DFT results

r²SCAN+rVV10 gives CoCu₃ (Pm3̄m, cubic) (remark: doubtful: it includes the strain energy of another functional's geometry) an enthalpy of formation of 0.1 eV per atom. r2SCAN predicts that Cd₅Mg₂Se₇ (R3m, rhombohedral) has a volumetric mass density of 4.908 g/cm3, a nearest-neighbor distance averaged over all atoms of 2.619 angstrom, a cell length a of 4.302 angstrom, a lattice constant c of 73.68 angstrom and a mean distance between the magnesium site and the 4 closest atoms of 2.591 angstrom. r2SCAN predicts that MoRh₂ (I4/mmm, tetragonal) has an enthalpy of formation of -0.2 eV per atom. HISS predicts that tetragonal CHN (under 1.5 GPa pressure) has a calculated band-gap energy of 8.8 eV. HSE06 predicts that ordered Cd₀.₂₅Hg₀.₇₅S (P4̄3m, cubic) has an enthalpy of formation of -0.4 eV per atom. rev-vdW-DF2 predicts that Na₅CuO₂Te (P4/mmm, tetragonal) (+2.4% [100]/[001] shear strain) has a calculated lowest direct band-gap energy E_dir of 1.644 eV. PET-OMat-S (machine-learned potential) predicts that Nb6Pt7 (R-3m) (remark: without LO-TO splitting) has a highest phonon wavenumber at q = 0 (without LO–TO splitting) of 258 cm⁻¹. PET-OMat-S (machine-learned potential) predicts that Hf₄AgIn₃ (I4/mmm, tetragonal) (remark: without LO-TO splitting) has a highest phonon wavenumber at q = 0 (without LO–TO splitting) of 164 cm⁻¹. HSE06 gives Cs₂KRbMg₂Cd₂Sb₄ (Fmm2, orthorhombic) (uniaxially strained by -1.2% along [100]) a calculated band-gap energy of 0.8 eV. rev-vdW-DF2 gives NiGeO₂ (P4/nmm, tetragonal) a V/N of 13 Å³/atom. r2SCAN predicts that Hf₂GeSiO₈ (I4̄, tetragonal) ((001)-plane biaxial strain: +1.5%, cell clamped out of plane) (remark: doubtful) has a hole effective mass m_h* harmonically averaged over directions of 1.560 m_e and a strain energy of 8.041 meV atom⁻¹. DD-RSH-CAM predicts that LaScGeN2O2 (P3m1) has a calculated band-gap energy of 3.0 eV. HSE06 predicts that NbIrSi (F-43m) has a calculated band-gap energy of 1.1 eV. PBEsol gives ordered Sr₀.₈Ba₀.₂S (I4/mmm, tetragonal) an ε(0) of 13. HSE06+BSE predicts that pyrite-type SiN₂ ((001)-plane biaxial strain: +2.4%, cell clamped out of plane) has a refractive index at 589 nm including excitonic effects of 2.343. MACE-MPA-0+D3(BJ) (machine-learned potential) gives wurtzite-stannite MgCu₂SiS₄ ((100)-plane biaxial strain: +1.5%, cell clamped out of plane) a strain energy of 4.254 meV atom⁻¹ and a mean in-plane stress (negative in compression) of 2.387 GPa. HSE06 gives CaPb2Ti3O9 (Cmmm) (at 4.5 GPa) a calculated band-gap energy of 2.9 eV. PBEsol predicts that InMgTiCl₆ (P312, trigonal) has a Hill-averaged shear modulus G_H of 8.91 GPa, a Hill-averaged Young's modulus of 23.46 GPa, a single-crystal elastic constant C11 of 46.18 GPa, a single-crystal elastic constant C12 of 21.34 GPa, a single-crystal elastic constant C13 of 15.34 GPa and a single-crystal elastic constant C33 of 19.22 GPa. LDA gives FeMnPtAu₅ (Pmm2, orthorhombic) a net spin moment of 0.9 μB/atom. optB86b-vdW predicts that Fe2Mn (Immm) (remark: not the ground state; doubtful) has a DOS near E_F (about ±0.2 eV) of 1.333 states/eV per atom, an avg. Fermi velocity v_F of 2.935 10⁵ m/s, a spin polarization near E_F of -8.95 % and a largest atomic spin magnetic moment of 1.336 μ_B. EAM (force field) predicts that Ta₄W₅ (P3̄m1, trigonal) has a lowest zone-center optical phonon frequency (negative if imaginary) of 88.63 cm⁻¹. OFR2 gives YAuOS (Cmme, orthorhombic) ((001) biaxial strain, ε = +2%) a calculated lowest direct band-gap energy E_dir of 0.598 eV. PBEsol predicts that As4N6O (Pnnm) has an enthalpy of formation of 0.5 eV per atom. r²SCAN+D3(BJ) predicts that CIN (Pmmn, orthorhombic) (under 1.5 GPa pressure) has a calculated band-gap energy of 4.0 eV. r²SCAN-L predicts that HfZrSnTe₆ (P3m1, trigonal) has a DOS near E_F (about ±0.2 eV) of 0.218 states/eV per atom. PBE+U gives KBe₃MnF₉ (P6̄c2, hexagonal) a largest atomic spin magnetic moment of 4.690 μ_B. PBEsol gives Ba4NiSbO8 (Cmmm) a largest atomic spin magnetic moment of 0.775 μ_B. PBEsol predicts that Ti₂Mn₂Ir₂GaSi (C222, orthorhombic) (up-up-down spin configuration) has a cell length a of 5.901 angstrom, a length of lattice vector b of 5.905 angstrom, a lattice constant c of 5.917 angstrom, a volumetric mass density of 11.08 g/cm3 and a nearest-neighbor distance averaged over all atoms of 2.548 angstrom. MS0 gives SrCu2GeSe4 (P3221) (remark: doubtful: the cell isn't fully relaxed) a calculated lowest direct band-gap energy E_dir of 0.705 eV. PBEsol gives LiLa2AuO2S2 (P-4m2) a hole effective mass m_h* harmonically averaged over directions of 0.580 m_e, a Hill-averaged shear modulus G_H of 37.08 GPa, a Hill-averaged Young's modulus of 96.75 GPa, a single-crystal elastic constant C11 of 161.5 GPa and a single-crystal elastic constant C12 of 50.79 GPa. r2SCAN predicts that Cu₂SnTe₃ (Cmc2₁, orthorhombic) ((001) biaxial strain, ε = +2%) has a DOS near E_F (about ±0.4 eV) of 0.281 states/eV per atom, a strain energy of 7.028 meV atom⁻¹ and a mean in-plane stress (negative in compression) of 1.956 GPa. rSCAN predicts that PtAs₂O₂ (R3̄m, rhombohedral) (remark: doubtful) has a DOS near E_F (about ±0.2 eV) of 0.349 states/eV per atom.